| compound | symmetry | functional | volume per atom [Å^3/atom] |
|---|---|---|---|
| orthorhombic Zn₂InPN₄ | Pmn2₁ | PET-OMat-S (machine-learned potential) | 11.9 |
| hexagonal Zr₄GaGeC₂ | P6̄m2 | r2SCAN | 16.8 |